Formula & Case & Method & Remark & Result \\
\hline
Br-terminated Si(111) (one Br per surface Si atom) & etch step (*Si)3SiBr + H2O(g) + H2O(g) → (*Si)3Si(OH) + HBr(g) + H2O(g) (H2O replacing Br, with a second H2O as the proton's relay), 1.15 nm² cell & r²SCAN+rVV10 & its k-points omit Γ, so the gap may be too wide & position of the slab's highest filled level prior to reaction, with the vacuum level set to zero -5.68 eV; pre-reaction lowest unoccupied energy level of the slab with respect to vacuum -4.40 eV; highest occupied orbital energy ε_HOMO of the slab relative to E_vac (post-step, any volatile product removed) -5.65 eV; lowest unoccupied energy level of the slab relative to vacuum after the reaction step and removal of any gaseous product -4.35 eV \\
α-cristobalite SiO2(101) at a hydroxyl coverage of 4.9 nm⁻² (one OH per silanol Si) & reaction O-Ti(OtBu)3* + H2O → O-Ti(OH)(OtBu)2* + tBuOH (co-reactant's ligand exchange; following O-H* + Ti(OtBu)4 → O-Ti(OtBu)3* + tBuOH; the grafted Ti is bonded to one O of the surface), 1.63 nm² cell & r²SCAN+rVV10 & - & ε_HOMO of the starting slab relative to the vacuum level -6.60 eV; lowest unoccupied energy level of the starting slab with respect to vacuum -2.06 eV; change in outward dipole moment per cell from the initial surface to the transition state 0.05 e Å \\